First-principles data

1. KICl2 (potassium dichloroiodate) (Pnnm, orthorhombic): DD-RSH-CAM with spin-orbit coupling calculated band gap Eg 4.73 eV
2. 1T-CCl2Lu2: DD-r2SCANH with spin-orbit coupling calculated band gap Eg 1.99 eV
3. BiLiS2 (Fd-3m, cubic): HSE calculated band gap Eg 2.52 eV
4. BaHf4Se8 (R-3m, rhombohedral): r²SCAN calculated band gap Eg 0.00 eV